1. WTaO4 (I-4m2), at 12 GPa, started as F222: DFT (PBE) density of states within about 0.2 eV of the Fermi level 0.206 states/eV per atom